compound & space group & method & formation energy from the elements [eV/atom] \\
\hline
BaBr5Pt & C2/c & r²SCAN+rVV10 & -1.2 \\
C-type O9P3Rh & - & r2SCAN meta-GGA & -2.0 \\
C17H20O2 & P-1 & r²SCAN+rVV10 & -0.2 \\
Cs2U3PuO12 & R-3m & r2SCAN meta-GGA & -3.2 \\
AmScSe3 & Cmcm & r2SCAN meta-GGA & -1.9 \\
KCrO3Cl & P21/c & r2SCAN meta-GGA & -1.9 \\
O2Sb2Sc3 & C2/m & r2SCAN meta-GGA & -2.3 \\
NaS2Tb & R-3m & r2SCAN meta-GGA & -2.1 \\
Al3Ca2GaIr2 & Cm & r2SCAN meta-GGA & -0.7 \\
AuIn5Te8 & P-42m & r²SCAN+rVV10 & -0.4 \\
potassium erbium double sulfate (KEr(SO4)2) & P21/c & r2SCAN meta-GGA & -2.3 \\
C6H15AgF6N3P & P-1 & r²SCAN+rVV10 & -0.8 \\